Simulation summary

Task: estimate the PBE result for Al$_2$SbAs in P$\bar{4}$m2 (4 + 4 superlattice).
Answer: m$_e$* 0.43 m₀